First-principles data

formula	symmetry	system	theory	result
HoPdBi	F-43m, #216	-	GGA-PBEsol	N(E) within ~0.2 eV of EF 2.625 states/eV per atom; Fermi-surface average of vF 0.758 10⁵ m/s; spin polarisation in the vicinity of the Fermi level -88.72 %; largest local magnetic moment (spin contribution) 3.626 Bohr magnetons
BaMoSbO6	P312	(11-20) surface, 10.8 Å film	r²SCAN	E_vac − E_CBM 4.42 eV